First-principles data

PdAu3Zn [P-1] by r²SCAN -> electrons per atom (filled shells, Pd 4d) 9.5, band centre from the Fermi level (filled shells, Pd 4d) -2.50 eV, electrons per atom (filled shells, Au 5d) 9.8, band centre from the Fermi level (filled shells, Au 5d) -4.57 eV, electrons per atom (filled shells, Zn 3d) 10, band centre from the Fermi level (filled shells, Zn 3d) -7.61 eV
Rb2AgPbF6 [Fm-3m, No. 225] by r²SCAN -> unscreened plasma energy of free electrons 2.34 eV, lowest plasmon 1.91 eV, interband onset 0.71 eV, width of clear window above plasmon 2.40 eV, sunlight absorbed by an opaque piece 58 %, daylight through a 10 nm film 99 %
Y2Rh3IrGe4 [P-4m2] by r²SCAN -> states at Fermi level with spin-orbit coupling 0.45 per eV per atom
CuPtIrS4 [Imma, No. 74] by r²SCAN -> mean Bader basin volume (Cu) 14.7 Å³, mean Bader basin volume (Pt) 15.6 Å³, mean Bader basin volume (Ir) 15.3 Å³, mean Bader basin volume (S) 19.1 Å³
Ca2MgWO6 [P2_1/c, No. 14] by r²SCAN -> electron effective mass 2.00 m_e
AcMn3Cr4O12 [Im-3, No. 204] by r²SCAN+U -> sizes of spin moments (with spin-orbit coupling, Mn) 3.39 μB, sizes of spin moments (with spin-orbit coupling, Cr) 2.38 μB
YCuOSe [P4/nmm, No. 129] by r²SCAN -> distance to the next valence band 0.00 eV
La3Ir2In4 [P-6, No. 174] by r²SCAN -> nearest neighbours (Ir–In) 2.82 Å, nearest neighbours (La–Ir) 3.02 Å, nearest neighbours (In–In) 3.07 Å
Ir(SO4)2 [C2/m] by r²SCAN+rVV10 -> gap slope with pressure -64.2 meV/GPa, theoretical gap slope with log volume 1.11 eV, theoretical least direct gap slope with log volume 1.11 eV, log moment slope with log volume 0.07, hydrostatic bulk modulus 17.3 GPa
Sr3Fe2O8 [R-3m, No. 166] by r²SCAN+U -> mean spins with what they induce (Fe) 3 μB
TlSbTeSe [R3m, No. 160] by HSE -> theoretical least direct gap 0.30 eV, theoretical band gap with spin-orbit coupling 0.09 eV, theoretical least direct gap with spin-orbit coupling 0.09 eV
InTa4S8 [P6_3/mmc, No. 194] by r²SCAN -> interband ε2 (3 eV) 6.3, interband ε2 (5 eV) 10
ScTa4C5 [R-3m, No. 166] by r²SCAN -> interband ε2 (0.5 eV) 67, interband ε2 (0.75 eV) 46, interband ε2 (1 eV) 22, interband ε2 (1.25 eV) 16, interband ε2 (1.5 eV) 11, interband ε2 (2 eV) 8.3
C16H26O2S2 [P-1, No. 2] by r²SCAN+rVV10 -> mean Bader basin volume (C) 9.5 Å³, mean Bader basin volume (H) 6.3 Å³, mean Bader basin volume (O) 18.7 Å³, mean Bader basin volume (S) 17.6 Å³
Pd5Ga2 [Pnma, No. 62] by r²SCAN -> states at the Fermi level per eV per atom of its element (Pd 4d) 0.19, states at the Fermi level per eV per atom of its element (Ga 4s) 0.071, states at the Fermi level per eV per atom of its element (Ga 4p) 0.22
PoCl [C2/m, No. 12] by r²SCAN+rVV10 -> distance to the next valence band 0.49 eV